Calculated properties

compound  case  functional  remark  total electron-impact ionization cross section at 100 eV [Å²]  total electron-impact ionization cross section at 200 eV [Å²]  total electron-impact ionization cross section at 500 eV [Å²]  total electron-impact ionization cross section at 1000 eV [Å²]
gaseous Br2  name: bromine  binary-encounter-Bethe (BEB) theory on Hartree-Fock orbitals with an ωB97M-V threshold  not checked against measurements  7.48  5.58  3.11  1.85
gaseous NiCl(OH)  name: chloro(hydroxo)nickel  binary-encounter-Bethe (BEB) theory on Hartree-Fock orbitals with an ωB97M-V threshold  not checked against measurements; Hartree-Fock's electronic state may differ from DFT's  7.65  6.52  4.16  2.63
gaseous TaCl5  name: tantalum pentachloride  binary-encounter-Bethe (BEB) theory on Hartree-Fock orbitals with an ωB97M-V threshold  not checked against measurements; Hartree-Fock's electronic state may differ from DFT's  17.6  13.8  8.02  4.83
gaseous [InCl3]2  name: indium trichloride dimer  binary-encounter-Bethe (BEB) theory on Hartree-Fock orbitals with an ωB97M-V threshold  not checked against measurements  23.1  18.6  11.1  6.84
gaseous PN  name: phosphorus mononitride  binary-encounter-Bethe (BEB) theory on Hartree-Fock orbitals with an ωB97M-V threshold  not checked against measurements  4.65  3.63  2.10  1.26
gaseous SnF2(NH2)2  name: diamidodifluorotin  binary-encounter-Bethe (BEB) theory on Hartree-Fock orbitals with an ωB97M-V threshold  not checked against measurements  9.39  8.04  5.02  3.12
gaseous GeF(NH2)3  name: triaminofluorogermane  binary-encounter-Bethe (BEB) theory on Hartree-Fock orbitals with an ωB97M-V threshold  not checked against measurements  11.2  9.29  5.63  3.46
gaseous CoF(OH)  name: fluoro(hydroxo)cobalt  binary-encounter-Bethe (BEB) theory on Hartree-Fock orbitals with an ωB97M-V threshold  not checked against measurements; its ionization threshold is unsure; Hartree-Fock's electronic state may differ from DFT's  5.78  5.37  3.66  2.37
gaseous EtCOOH  name: propionic acid  binary-encounter-Bethe (BEB) theory on Hartree-Fock orbitals with an ωB97M-V threshold  not checked against measurements  9.61  8.05  4.93  3.04
gaseous H2S  name: hydrogen sulfide  binary-encounter-Bethe (BEB) theory on Hartree-Fock orbitals with an ωB97M-V threshold  not checked against measurements  4.19  3.13  1.75  1.04
gaseous SnHBr3  name: tribromohydridotin  binary-encounter-Bethe (BEB) theory on Hartree-Fock orbitals with an ωB97M-V threshold  not checked against measurements  14.1  10.5  5.83  3.45
gaseous MeCHO  name: acetaldehyde  binary-encounter-Bethe (BEB) theory on Hartree-Fock orbitals with an ωB97M-V threshold  not checked against measurements  6.13  5.08  3.08  1.89
gaseous CClBr3  name: tribromochloromethane  binary-encounter-Bethe (BEB) theory on Hartree-Fock orbitals with an ωB97M-V threshold  not checked against measurements  15.1  11.5  6.53  3.90
gaseous YCl2(OMe)  name: dichloro(methoxo)yttrium  binary-encounter-Bethe (BEB) theory on Hartree-Fock orbitals with an ωB97M-V threshold  not checked against measurements; Hartree-Fock's electronic state may differ from DFT's  14.1  11.2  6.57  3.98
gaseous CH2FCl  name: chlorofluoromethane  binary-encounter-Bethe (BEB) theory on Hartree-Fock orbitals with an ωB97M-V threshold  not checked against measurements  6.24  5.19  3.16  1.95
gaseous ZnCl2(OMe2)  name: dichloro(dimethyl ether)zinc  binary-encounter-Bethe (BEB) theory on Hartree-Fock orbitals with an ωB97M-V threshold  not checked against measurements  15.4  12.6  7.71  4.79
gaseous Nb(vinyl)F4  name: tetrafluoro(vinyl)niobium  binary-encounter-Bethe (BEB) theory on Hartree-Fock orbitals with an ωB97M-V threshold  not checked against measurements; Hartree-Fock's electronic state may differ from DFT's  11.1  9.93  6.42  4.06
gaseous CoCl3  name: cobalt trichloride  binary-encounter-Bethe (BEB) theory on Hartree-Fock orbitals with an ωB97M-V threshold  not checked against measurements; Hartree-Fock's electronic state may differ from DFT's  10.9  8.78  5.27  3.24
gaseous SO  name: sulfur monoxide  binary-encounter-Bethe (BEB) theory on Hartree-Fock orbitals with an ωB97M-V threshold  not checked against measurements  4.35  3.55  2.12  1.30
gaseous GeH3Et  name: ethylgermane  binary-encounter-Bethe (BEB) theory on Hartree-Fock orbitals with an ωB97M-V threshold  not checked against measurements  9.59  7.34  4.18  2.50
gaseous IrF2  name: iridium difluoride  binary-encounter-Bethe (BEB) theory on Hartree-Fock orbitals with an ωB97M-V threshold  not checked against measurements; Hartree-Fock's electronic state may differ from DFT's  6.85  6.09  3.94  2.49
gaseous SiS  name: silicon monosulfide  binary-encounter-Bethe (BEB) theory on Hartree-Fock orbitals with an ωB97M-V threshold  not checked against measurements  6.72  4.84  2.64  1.55
gaseous AlBr3(SMe2)  name: tribromo(dimethyl sulfide)aluminium  binary-encounter-Bethe (BEB) theory on Hartree-Fock orbitals with an ωB97M-V threshold  not checked against measurements  21.6  16.4  9.23  5.50
gaseous InMeCl2  name: dichloro(methyl)indium  binary-encounter-Bethe (BEB) theory on Hartree-Fock orbitals with an ωB97M-V threshold  not checked against measurements  12.3  9.85  5.88  3.60